Simulation summary

Within DFT (PBEsol), Ca$_{3}$Pd$_{4}$Sn$_{2}$ [C2/m, monoclinic] is found to have a mean atomic volume of 22.1 A^3/atom.
Within PET-OMat-S (machine-learned potential), CoPtNi2Ge2 [P4mm] is found to have a mean atomic volume of 13.2 A^3/atom.